We ran DFT-r2SCAN on Ca2Pd3Ge [R-3m] (remark: not checked against measurements) and found that its electron-phonon coupling strength λ is 0.193, its transport electron-phonon coupling constant λtr along a is 0.189, its transport EPC constant λtr (c axis) is 0.214 and its Allen-Dynes logarithmic average phonon frequency is 13.4 meV.
We ran r2SCAN+SOC + Boltzmann transport with a constant mean free path on AgAuTe4 [P2/c] (r2SCAN structure, axes b < a < c) (remark: the same calculation in r2SCAN missed its lab check; without dispersion, so weakly bound layers or chains may lie too far apart; its Fermi surface is small, so slight doping could change this greatly; it has a gap, or nearly one, in some functional, so may be no metal; so anisotropic that a polycrystal's value can lie far from the mean) and found that its low-field ordinary Hall constant at 295 K, averaged over field directions (positive if hole-like) is 204 ×10⁻¹⁰ m³/C.
When gaseous AsO (name: arsenic monoxide) is calculated with binary-encounter-Bethe (BEB) theory on Hartree-Fock orbitals with an ωB97M-V threshold (remark: not checked against measurements), the total cross section for ionization by electron impact at 70 eV is 4.80 Å², the total cross section for ionization by electron impact at 100 eV is 4.64 Å², the total cross section for ionization by electron impact at 200 eV is 3.67 Å², the total cross section for ionization by electron impact at 500 eV is 2.16 Å² and the total cross section for ionization by electron impact at 1000 eV is 1.31 Å².
We ran CCSD(T)//ωB97X-D3(BJ) on the gas-phase ion-pair formation e⁻ + In(vinyl)2 → In(vinyl)⁺ + C2H3⁻ + e⁻ (remark: not checked against measurements) and found that its thermochemical threshold at 0 K is 8.25 eV.
We ran r2SCAN+rVV10 on Y–Ti co-doped polar o-phase ZrO₂ (Pca2_1) with Y on 6.25% and Ti on 3.12% of cation sites, compensated by vacancies on 1.56% of O sites (σ = 0, Zr₂₉Y₂TiO₆₃ SQS (one configuration), homogeneous P reversal through P4_2/nmc) and found that its transition-state volume per cation is 34.08 Å3 and its calculated bandgap energy (at the transition state) is 3.25 eV.
We ran ωB97M-V//ωB97X-D3(BJ) on the gas-phase dissociation Htfac⁻ → CF3C(OH)CHC(O)CH2 + H⁻ (parent molecule: trifluoroacetylacetone (enol)) (remark: not checked against measurements) and found that its D(0 K) is 4.09 eV.
We ran PW6B95-D3(BJ)//ωB97X-D3(BJ) on gaseous Co(C2H5)I(CO)2(NO) (remark: spin-contaminated) and found that its triplet energy relative to the singlet state is 33.1 kJ/mol.
We ran PBEsol (partly with r2SCAN force constants) + T-matrix and Boltzmann transport on Si at an interstitial site (Siᵢ) in C [Fd3̄m] (net charge: -1, unpaired electrons: 1, free-carrier scattering omitted) (remark: the same calculation in r2SCAN missed its lab check on dopants that give free carriers; leaves out scattering by the defect's spin or reorientation; from a small supercell, whose images affect the defect strongly) and found that its 300 K lattice thermal conductivity at a defect density of 1E17 cm-3 is 2290 W/(m·K), its phononic thermal conductivity at 300 K with 1 × 10¹⁸ defects per cubic centimeter is 2110 W/(m·K), its kL (300 K, defect conc. 1e19 cm⁻³) is 1390 W/(m·K) and its lattice heat conductivity for 1 × 10²⁰ defects per cubic centimetre at 300 K is 498 W/(m·K).
We ran DD-PBE0 on HSE06 geometries on a divacancy (V2) (VGe–VGe) in Ge (at the measured lattice, charge -1, spin 1/2, about Cs symmetry, nucleus: Ge with 4 Ge at 2.45 to 2.54 Å, 3.97 Å from the atom with the most spin, mean of 2 alike) (remark: this charge is never the stable one; may be spin-contaminated) and found that its spin density integrated over the atom's Voronoi cell is 0.031 electrons.
We ran r2SCAN+rVV10 on the reaction Ru(tmm)(CO)3 → Ru(tmm)(CO)2* + CO* (Ru(tmm)(CO)3 = tricarbonyl(trimethylenemethane)ruthenium) at a full inhibitor layer of ethanol (bound by EtOH → C2H5O* + ½ H2; 4.7 per nm²) on clean (111) facet of Cu (lateral cell area: 1.48 nm²) (remark: the inhibitors move aside, over an unknown barrier) and found that its TS bond length of the reacting Ru–C pair is 2.45 Å and its TS bond length of the reacting C–Cu pair is 1.86 Å.
When Al_In near the a-HfO₂/a-In₃GaZn₂O₈ interface (z = 1.5 Å into amorphous In₃GaZn₂O₈, with z = 0 at interface 1) is calculated with DFT-HSE06 (remark: one site in one model; a metastable level; includes a wider rearrangement of the stack; this method missed its lab check), the ε(+2/+1) − E_VBM, a-In₃GaZn₂O₈ is 1.18 eV.
When the gas-phase dissociative ionization e⁻ + InMe2(PH3) → InMe2 + PH3⁺ + 2 e⁻ is calculated with B2GP-PLYP-D3(BJ)//ωB97X-D3(BJ) (remark: not checked against measurements), the thermochemical threshold at 0 K is 9.94 eV.